First-principles data

Crystal  Symmetry  Functional  g(E_F) [per eV per atom]
Zn16RhLa2  R3m  r2SCAN  0.42
Co2PdGe2  P4/mbm  r2SCAN  0.48
Ga3Y4Si  Pmm2  r2SCAN  0.49
PdRhLa3  P2_1/c  r2SCAN  0.84
TiGaAl  I41/amd  r2SCAN  0.29
Zn3Ni2Hf3  P-62m  r2SCAN  0.80
Chevrel-phase Mo6TlSe8  -  r2SCAN  0.59
LaMg5P4  P-3m1  r2SCAN  0.15
VWRh2  P4/mmm  r2SCAN  0.78
Al2Eu3Ge4  C2/m  r2SCAN  0.27
In3Au2Ti3  P-62m  r2SCAN  0.59
RuFeV4  P4/mmm  r2SCAN  0.72
K2NiF4-type RuBa2O4  I4/mmm  r2SCAN  0.29
VMoPd4  Pmmm  r2SCAN  0.64
IrNi15Co4  P4/mmm  r2SCAN  1.05
Ag2CaSbS4  I-4m2  r2SCAN  0.36
Al2AuHf6  P-62m  r2SCAN  0.65
CoFe2Zr3  Cmmm  r2SCAN  0.65
Ni3Ti  P6_3/mmc  r2SCAN  0.28
Al16Co3Sc4  P4/mmm  r2SCAN  0.24
CuPd6Nb  P4/mmm  r2SCAN  0.68
Ru2La5Te2  Cmce  r2SCAN+rVV10  0.80
Ti4ZnC2As  P-6m2  r2SCAN  0.71
Ga3HfSc  Cmcm  r2SCAN  0.40